Task: estimate the BLYP result for a neutral Sc monovacancy in a sheet of ScInS3 (20-atom cell) (remark: doubtful: the cell, or its vacuum, may be too small for this result).
Answer: max. atomic spin moment ms 0.442 μ_B

Task: estimate the HSE06 result for a (110)-oriented surface of rock-salt GaTe (4.1 Å film).
Answer: N(E) within ~0.2 eV of EF 0.256 states/eV per atom